| formula | system | method | remark | ¹⁷O C_Q [MHz] |
|---|---|---|---|---|
| amorphous InGaZnO4 of low density (5.24 g/cm³) | O atom (bonded to 2 In and 2 Zn; 2.81 Å from the defect) at an O vacancy (charge +2; the missing O was bonded to 1 In, 1 Ga and 1 Zn; nearest metals Ga at 2.1 Å, In at 2.4 Å, Zn at 2.4 Å, Zn at 2.8 Å and In at 3.2 Å) | LAK on r2SCAN geometries | such values missed their lab check; a learned potential made the glass | 2.88 |